Calculated properties

Ti(0001)-supported Zn2 cluster, lowest heaped or upright form
functional: DFT-PBEsol
remark: the program warned about an electronic state; the slab's magnetism may be an artefact
closest Zn···Zn contact within the cluster: 2.47 Å
shortest distance to a surface Ti atom: 2.63 Å
cluster-projected net spin moment, Hirshfeld scheme: 0.0 μB
energy to detach the cluster from the support with its shape held frozen (positive if bound): 2.43 eV